We ran r2SCAN+rVV10 on the reaction Sc-O + H2O → Sc-OH + H-O of one molecule with one Sc-O bond in amorphous Sc2O3 (at one 2.02 Å bond picked for a low transition state, with the attacked Sc bonded to 6 O, and the leaving O to 3 Sc at angles of 98° and 123° to the bond, with the molecule beside it, before it reacts) (remark: a learned potential made the glass; other bonds change too) and found that its attacked-Sc Bader charge is 2.07 e, its Bader charge on the leaving O atom is -1.33 e, its Bader charge of the oxygen from the molecule is -1.32 e and its Bader charge of the transferred hydrogen is 0.62 e.